Simulation summary

r2SCAN+rVV10 predicts that a surface Ir atom (bonded to 9 Ir, and to Ti and I of the adsorbate; 0.1 Å above the adsorbate-free surface's top heavy atom; one of 3 alike) beside intact adsorbed TiI4 on pristine iridium (111) substrate (coverage 0.98 per nm²) (remark: partly dissociated, with a bond stretched by over 18%; at best metastable, as a reacted form is lower) has a d_min(Ir–Ir) of 2.69 Å, a max. Ir-Ir bond distance of 2.79 Å, an Ir–Ti bond length to the adsorbate of 2.56 Å and an Ir–I bond length to the adsorbate of 2.76 Å.